Calculated properties

## unsupported (100) nanosheet of 6 cation layers taken from the θ polymorph of Al<sub>2</sub>O<sub>3</sub> (C2/m), indexed on a 11.8 × 2.9 × 5.6 Å cell, bare
HSE06 on r2SCAN+rVV10 geometries results
remark: not checked against measurements; the k-mesh can miss a band edge
electron affinity (EA) based on the bulk conduction band edge, averaged over the top and bottom surfaces: 1.20 eV

## adsorbed Ru monomer on a pseudomorphic Rh double layer on Ir(111)
RPBE results
remark: the same calculation in r2SCAN+rVV10 missed its lab check on metal adatoms; functionals disagree on its spin; the added element's arrangement is assumed
atomic adsorption energy with respect to the isolated atom (negative means binding): -4.216 eV

## NH<sub>2</sub>/NH-terminated amorphous Si<sub>3</sub>N<sub>4</sub> (4.3 NH<sub>2</sub>/nm², 4.3 NH/nm²), MoCl5 adsorbed on a full inhibitor layer of benzotriazole (bound by benzotriazole + NH2* → C6H4N3* + NH3; 3.4 per nm²), less one molecule per cell,, 1.16 nm² cell, gas at 10 Pa
transition-state theory on rev-vdW-DF2//r2SCAN+rVV10 results
remark: not checked against measurements; one patch of a glass that a learned potential made; the slab has a lower form; with estimated vibrations
log10(θ) at adsorption-desorption equilibrium for the intact molecule, 400 °C, reactions ignored: -7.3

## silicon (Fd-3m), embedded four-layer slab with hexagonal stacking on (111), both faces together, repeated every 50 Å
TASK on r2SCAN geometries results
remark: not checked against measurements
calculated reference band gap, defect-free bulk: 1.020 eV

## Rh<sub>5</sub>Ca<sub>2</sub>B<sub>4</sub> (Fmmm), r2SCAN structure, axes a < b < c
PBEsol + Boltzmann transport with a constant mean free path results
remark: the same calculation in r2SCAN missed its lab check
low-field Hall coefficient R<sub>0</sub> for H ∥ a at T = 295 K: 1.47 ×10⁻¹⁰ m³/C
ordinary Hall effect (OHE) coefficient in a weak b-axis magnetic field at 295 K (negative for electrons): 6.55 ×10⁻¹⁰ m³/C
low-field ordinary Hall coeff. (295 K, B ∥ c, n-type negative): 6.51 ×10⁻¹⁰ m³/C
direction-averaged ordinary low-field Hall coefficient R<sub>H</sub> at 295 K (negative for electrons): 4.84 ×10⁻¹⁰ m³/C

## amorphous SiO2 with 4.1 OH per nm², carrying the product of O-H* + MoCp2H2 → O-MoH(C5H5)2* + H2, reaction MoH(C5H5)2* + H2 → MoH2(C5H5)2* + H* (with that H on an atom that held the fragment), 1.45 nm² cell, gas at 10 Pa
transition-state theory on HSE06-D3(BJ)//r2SCAN+rVV10 results
remark: not checked against measurements; a by-product's leaving isn't counted; a product has no bond to the surface, and might desorb; an approximate top, which may be no true saddle; one patch of a glass that a learned potential made; other bonds change too; the precursor's own reaction is doubtful; the product can fall back, so it assumes a further step that takes 1 s; the slab has a lower form
common logarithm of the net per-site reaction rate in s⁻¹ at 150 °C, competition from other reactions ignored: -10.0
common logarithm of the net per-site reaction rate in s⁻¹ at 250 °C, competition from other reactions ignored: -7.7
common logarithm of the net per-site reaction rate in s⁻¹ at 350 °C, competition from other reactions ignored: -7.8
common logarithm of the net per-site reaction rate in s⁻¹ at 450 °C, competition from other reactions ignored: -8.2

## the transition state of the gas-phase reaction Hf(CH3)2Cp2 + Si(OH)(NH2)3 → Hf(OSi(NH2)3)(CH3)2Cp + CpH, singlet path; second reactant: a molecular model of a silanol on nitride; surface modeled: silicon nitride
ωB97X-D3(BJ) results
magnitude of the imaginary vibrational frequency: 1298 1/cm
Hirshfeld partial charge summed over the first reactant's atoms: -0.01 e

## 16-formula-unit anatase TiO<sub>2</sub> cell containing 2 Y_Ti and 1 oxygen vacancy (V_O), lowest arrangement found, stress-free, space group Pm, the ideal anatase cell's axes a ≤ b
DFT (LDA) results
remark: the same calculation in r2SCAN+rVV10 missed its lab check; the anatase cell is probably only metastable; functionals disagree on whether it's polar; the cell is polar, so this may be a frozen ferroelectric's response
wavenumber of the soft transverse optical phonon polarised along a: 34 1/cm
soft-mode wavenumber along b: 104 1/cm
frequency of the c-polarised soft phonon: 316 1/cm
a-axis soft-mode contribution normalized to the a-axis ionic dielectric constant: 0.62
fraction of the b-axis ionic permittivity due to the soft mode: 0.10
ratio of the soft-mode dielectric strength to the ionic permittivity along c: 0.11

## the gas-phase silylation HfCl4 + SiH4 → Hf(SiH3)Cl3 + HCl
CCSD(T)//ωB97X-D3(BJ) results
remark: not checked against measurements; its basis overbinds saddles with such heavy atoms, so the barrier is probably too low
H(TS) − H(separated reactants) at 298 K on the singlet (S = 0) surface: 204.8 kJ/mol

## O vacancy in amorphous In–Ga–Zn–O with a cation ratio In:Ga:Zn of 10:1:1, mean over samples, Fermi level at the conduction band minimum, against ½O2
DD-PBE0 results
remark: a learned potential made the glass; not checked against measurements
combined formation (lowest) and long-range migration energy, E<sub>f</sub> + E<sub>b</sub>, in the +2 charge state: 3.01 eV

## bond cleavage in gaseous PF<sub>2</sub>Cl⁻ yielding PF<sub>2</sub>⁻ and a neutral Cl atom
ωB97M-V//ωB97X-D3(BJ) results
remark: not checked against measurements
ΔE<sub>diss</sub>(0 K): 3.55 eV

## gas-phase dissociative ionization e⁻ + RhMeCl → RhMe + Cl⁺ + 2 e⁻
PBE0-D3(BJ)//ωB97X-D3(BJ) results
remark: not checked against measurements; a ground state's spin is unsure
E<sub>th</sub> (thermochemical, 0 K): 16.28 eV

## Si–C bond cleavage in SiF<sub>3</sub>-CH<sub>2</sub>SiH<sub>3</sub> (SiC or SiCO cluster model) via acid hydrolysis with H<sub>3</sub>O⁺ in water, 3 further explicit waters, etchant at 1 mol/L, an alternative to the lowest path found, associative path
ωB97M-V/C-PCM//B3LYP-D4 results
remark: this method missed its lab check; probably too high, as the hydronium must stay beside the bond
overall free-energy barrier ΔG‡ (25 °C, largest climb from the reactants or any earlier minimum): 199.6 kJ/mol

## the second transition state in the aqueous cleavage of the Si-H bond of SiH(SiH3)2-H (a cluster model of silicon) by F⁻ with NH4⁺, 3 further explicit waters, etchant at 1 mol/L, its parts already together, associative path; at this point: Si-H breaks and H transfer
B3LYP-D4/C-PCM results
Si–H(leaving group) distance: 1.941 angstrom
magnitude of the imaginary vibrational frequency: 434 1/cm

## Ru(0001)-p(2×2)-O (θ = 1/4, hcp sites), B atom (bonded to 3 Cl, and to Ru of the surface) of intact adsorbed BCl3, coverage 0.99 per nm²
RPBE ΔSCF on r2SCAN+rVV10 geometries results
remark: its lab check passed, but had no case like this; at best metastable, as a reacted form is lower
Fermi-referenced B 1s XPS binding energy calibrated to a single measured peak: 191.22 eV

## fragmentation pathway [TiF(NH<sub>2</sub>)]⁺ → Ti(NH<sub>2</sub>) + [F]⁺ (gas phase)
ωB97M-V//ωB97X-D3(BJ) results
remark: not checked against measurements
ΔE<sub>diss</sub>(0 K): 16.91 eV